At the r2SCAN+rVV10 level, the band of the O-H stretch of OH bonded to Ga (one mode per cell) at the reacting site before the step O-H* + HfCl4 → O-HfCl3* + HCl on a-InGaZnO4 with 6.9 surface OH sites per nm² (slab model with a cell area of 1.2 nm²) (remark: one small patch, and a learned potential made the glass) shows an average length of the stretching bonds of 0.961 Å and an axial component of the bond's Cartesian interatomic force constant of 50.2 eV/Å².
According to rev-vdW-DF2, the band of the O-H stretch of OH bonded to In (2 modes per cell) at the reacting site before the step In-O-H* + HfCl4 → In-O-HfCl3* + HCl (earlier: InMe3 binds at O-H and loses Me as CH4, then H2O replaces the grafted group's Me with OH, releasing CH4 (twice)) on α-cristobalite SiO2(101) surface with 4.9 single silanol groups per nm² (slab model with a cell area of 1.6 nm²) has an average length of the stretching bonds of 0.973 Å.